Simulation summary

Q: What does r2SCAN give for a neutral O vacancy (VO) in HoCuW2O8 (P2/c) (O-rich limit)?
A: The E_form is 4.79 eV.

Q: What does r2SCAN give for Ti4CuGa5 (P4/m)?
A: The elongation ratio of the Wulff shape is 1.21, the flatness of the crystal's equilibrium form is 1, the average surface energy γ_avg of the Wulff particle is 1.62 J/m², the 5 nm particle formation energy is -0.254 eV per atom and the degree of sphericity of the equilibrium crystal habit is 0.92.

Q: What does r2SCAN give for CuO2 (P42/mnm)?
A: The density ρ is 5.71 g cm⁻³, the cohesive energy E_c is 3.38 eV per atom and the N(E_F) is 0.602 per eV per atom.

Q: What does r²SCAN, against HSE06's band edges give for a Ca vacancy (VCa) in CaTiGeO5 (C2/c)?
A: The donor ionization energy ΔE_D from the conduction band edge is 3.37 eV, the acceptor level above the VBM is 1.11 eV and the depth of the deepest CTL from the closest band edge is 1.25 eV.

Q: What does r²SCAN+U+rVV10 give for Ni3Si2O5(OH)4 (P31m)?
A: The sliding barrier ΔE_slide is 2.50 meV/Å².

Task: estimate the DD-r²SCANH with spin-orbit coupling result for Ca2BiO2(AsO4) (Cmc21).
Answer: calculated band gap 5.37 eV

Task: estimate the r2SCAN result for the (130) surface of Nb15CoB16 (Cmm2).
Answer: γ_surf 3.31 J/m²

Task: estimate the r2SCAN result for the (113) surface of Ba5Bi5O13 (C2) (remark: may be polar).
Answer: γ_surf 0.45 J/m²

Task: estimate the r²SCAN+rVV10 result for the (001) surface of TiSeBr (P21/m).
Answer: work function 5.26 eV

Q: What does r2SCAN give for the (110) face of Ca3Pt4Cd8 (Fm-3m)?
A: The γ_surf is 0.92 J/m².

Q: What does r2SCAN give for NaRe2O6 (P4/mmm)?
A: The average volume per atom is 12.1 A^3/atom.

Q: What does r2SCAN give for interstitial O in Ta3Ru5B2 (P4/mbm)?
A: The E_b of one added O atom is 0.60 eV, the partial atomic volume of a single added O atom is 8.1 Å3 and the change in total cell magnetisation on addition of one oxygen atom is 0.00 μB.